Compound & System & Method & Remark & Isotropic hyperfine parameter A$_{iso}$ of ¹⁴N [MHz] & Axial part b of the ¹⁴N hyperfine interaction (A∥ = a$_{iso}$ + 2b) [MHz] \\
\hline
AlN & $\mathrm{Hg_{Al}}$, charge 0, spin 1/2, about C3v symmetry, nucleus: N with 4 Al at 1.89 Å, 2.86 Å from the atom with the most spin, mean of 3 alike & r2SCAN on HSE06 geometries & in a test radical the isotropic part was over 25% off the all-electron value & 3.69 & 2.23 \\